{"compound": "phi-AgIn2", "space_group": "I4/mcm", "system": "Zr substituting for In, 1 in 16", "method": "HSEsol", "density of states within about 0.4 eV of the Fermi level [states/eV per atom]": 0.375}
{"compound": "BaSrRh₂Co₂Sn₄", "space_group": "Imma", "method": "BEEF-vdW", "density of states within about 0.4 eV of the Fermi level [states/eV per atom]": 0.822}
{"compound": "NbW₃Se₄Te₄", "space_group": "P3m1", "system": "neutral Te monovacancy (site 3 of 4), 36-atom cell", "method": "r2SCAN+rVV10", "density of states within about 0.4 eV of the Fermi level [states/eV per atom]": 0.175}
{"compound": "HfTiN", "space_group": "P3m1", "system": "C dopant on a N site, 1 in 9", "method": "r2SCAN-L", "density of states within about 0.4 eV of the Fermi level [states/eV per atom]": 0.738}
{"compound": "AlB2-type MgB2", "space_group": "P6/mmm", "system": "Mo substituting for Mg, 1 in 8", "method": "DFT (PBEsol)", "density of states within about 0.4 eV of the Fermi level [states/eV per atom]": 0.309}
{"compound": "Sr₂Au₃AgGa₄", "space_group": "C222", "system": "In dopant on an Au site (5-fold site), 1 in 9", "method": "DFT (PBEsol)", "density of states within about 0.4 eV of the Fermi level [states/eV per atom]": 0.431}
{"compound": "Ca3Cu2Ga9", "space_group": "C2/m", "system": "neutral Ga vacancy (8-fold site), 28-atom cell", "method": "r2SCAN+D3(BJ)", "density of states within about 0.4 eV of the Fermi level [states/eV per atom]": 0.282}
{"compound": "Mo₅Al₃", "space_group": "I4/mcm", "method": "hybrid DFT (HSE06)", "density of states within about 0.4 eV of the Fermi level [states/eV per atom]": 0.441}
{"compound": "La₂Ir₄CuP₃", "space_group": "P4̄m2", "system": "Sb dopant on a P site (5-fold site), 1 in 9", "method": "r2SCAN-L", "density of states within about 0.4 eV of the Fermi level [states/eV per atom]": 0.446}
{"compound": "TaWS3Se", "space_group": "P1", "system": "Bi substituting for Ta (next to 6 S), 1 in 4", "method": "HISS", "density of states within about 0.4 eV of the Fermi level [states/eV per atom]": 0.252}
{"compound": "LaCo₂AsN", "space_group": "Cmcm", "method": "optPBE-vdW", "density of states within about 0.4 eV of the Fermi level [states/eV per atom]": 0.816, "spin polarisation near the Fermi level [%]": -7.34, "largest spin moment on one atom [μB]": 0.599}
{"compound": "Zr₃Ti₃Ge₂Si", "space_group": "P31m", "system": "As dopant on a Ge site, 1 in 12", "method": "DFT (PBEsol)", "density of states within about 0.4 eV of the Fermi level [states/eV per atom]": 0.713}
{"compound": "Mg₇In₄Sn", "space_group": "P3̄m1", "system": "neutral Mg on the In site (site 1 of 2), 48-atom cell", "method": "DFT (r2SCAN)", "density of states within about 0.4 eV of the Fermi level [states/eV per atom]": 0.321}
{"compound": "bcc Hf", "method": "PBEsol+SOC", "density of states within about 0.4 eV of the Fermi level [states/eV per atom]": 1.930}
{"compound": "NbRuPt₂", "space_group": "P4/mmm", "system": "Cu dopant on a Pt site, 6.25% Cu", "method": "hybrid DFT (HSE06)", "density of states within about 0.4 eV of the Fermi level [states/eV per atom]": 0.406}
{"compound": "ZrPd₇As₂", "space_group": "Fmmm", "system": "Au dopant on a Pd site (12-fold site), 1 in 21", "method": "DFT (r2SCAN)", "density of states within about 0.4 eV of the Fermi level [states/eV per atom]": 0.436}
{"compound": "K₂AgCuF₆", "space_group": "I4/mmm", "method": "DFT-LDA", "density of states within about 0.4 eV of the Fermi level [states/eV per atom]": 0.309}
{"compound": "Ba₂Au₆ZnGa", "space_group": "R3̄m", "system": "Al dopant on a Ga site, 1 in 4", "method": "r2SCAN+SOC", "density of states within about 0.4 eV of the Fermi level [states/eV per atom]": 0.405}
{"compound": "Sr2PdAg", "space_group": "P4/mmm", "system": "Mg substituting for Sr, 1 in 16", "method": "v2-sregTM", "density of states within about 0.4 eV of the Fermi level [states/eV per atom]": 0.477}
{"compound": "A15 Mo₃Pt", "system": "Ni dopant on a Pt site, 1 in 8", "method": "r2SCAN+rVV10", "density of states within about 0.4 eV of the Fermi level [states/eV per atom]": 0.961}
{"compound": "Ca2AuZn4Si3", "space_group": "P-4m2", "system": "neutral Si vacancy (8-fold site), 30-atom cell", "method": "DFT (r2SCAN)", "density of states within about 0.4 eV of the Fermi level [states/eV per atom]": 0.301}
{"compound": "La₈P₃NTe₄", "space_group": "R3̄m", "system": "neutral La monovacancy (next to 3 P and 3 Te), 32-atom cell", "method": "r2SCAN+SOC", "density of states within about 0.4 eV of the Fermi level [states/eV per atom]": 0.347}
{"compound": "Mg₃TiTa₃N₈", "space_group": "R3̄m", "method": "r2SCAN+SOC", "density of states within about 0.4 eV of the Fermi level [states/eV per atom]": 0.168}
{"compound": "Ir₂RhCo₄Ni", "space_group": "P4/mmm", "system": "neutral Ir monovacancy (next to 8 Co and 4 Ni), 32-atom cell", "method": "rMS-RPBEl", "density of states within about 0.4 eV of the Fermi level [states/eV per atom]": 1.145, "spin polarisation near the Fermi level [%]": -22.10, "net spin moment of the cell [μB]": 42.07, "largest spin moment on one atom [μB]": 2.077}
{"compound": "V8Co", "space_group": "I4/mmm", "system": "neutral Co-on-V antisite (next to 1 Co and 13 V), 27-atom cell", "method": "hybrid DFT (HSE06)", "density of states within about 0.4 eV of the Fermi level [states/eV per atom]": 0.677}
{"compound": "ZrNi₄Cu", "space_group": "F4̄3m", "system": "Pd dopant on a Ni site, 1 in 16", "method": "DFT (r2SCAN)", "density of states within about 0.4 eV of the Fermi level [states/eV per atom]": 0.649}
{"compound": "MnFeGe", "space_group": "Pnma", "method": "mBEEF", "density of states within about 0.4 eV of the Fermi level [states/eV per atom]": 0.365, "spin polarisation near the Fermi level [%]": -24.15, "largest spin moment on one atom [μB]": 3.315}
{"compound": "MgLa₂Zn₃Al₄", "space_group": "C222", "system": "Hg dopant on an Al site (site 1 of 3), 1 in 12", "method": "DFT (r2SCAN)", "density of states within about 0.4 eV of the Fermi level [states/eV per atom]": 0.330}
{"compound": "ordered VSe₀.₅S₀.₅", "space_group": "Pmc2₁", "method": "AM05", "density of states within about 0.4 eV of the Fermi level [states/eV per atom]": 0.850}
{"compound": "(110) PtGe₂ surface", "space_group": "Pnnm", "system": "8.5 Å film", "method": "r2SCAN+SOC", "density of states within about 0.4 eV of the Fermi level [states/eV per atom]": 0.336}
{"compound": "Ti₃NbS₈", "space_group": "P3̄m1", "method": "r2SCAN+D3(BJ)", "density of states within about 0.4 eV of the Fermi level [states/eV per atom]": 0.367, "energy of mixing from TiS2 and NbS2 in the P-3m1 structure [meV/atom]": 3.202}
{"compound": "Zr₄PtSi", "space_group": "P4/mcc", "system": "neutral Pt on the Zr site, 24-atom cell", "method": "r2SCAN+rVV10+SOC", "density of states within about 0.4 eV of the Fermi level [states/eV per atom]": 0.817}